[DFT (PBE)] monoclinic CaZn3O4 (space group Pm, No. 6): energy of formation = -1.74 eV per atom
[DFT-LDA] orthorhombic Co2AlNi (space group Pmmm, No. 47) (remark: doubtful: it includes the strain energy of another functional's geometry): energy of formation = -0.15 eV per atom